DFT results

r2SCAN+D3(BJ)-ATM predicts that Sc<sub>4</sub>SbS<sub>3</sub> (space group Pmm2) has a volume of 19.8 Å3/atom. PBEsol predicts that TiNb<sub>11</sub> (space group Cmmm) has a lowest zone-center optical phonon frequency (negative if imaginary) of 100.9 1/cm. MS2 predicts that Y4GaInN6 (space group C2/m) has a directionally averaged hole effective mass (harmonic mean) of 0.561 m0. r2SCAN gives V4IrNi3 (space group R-3m) (remark: doubtful) a density of 9.443 g/cm3, a mean distance to the closest neighbouring atom of 2.413 Å, a cell length a of 4.157 Å, a lattice parameter c of 20.16 Å and a d<sub>avg</sub> (V site to first-shell neighbours) of 2.631 Å.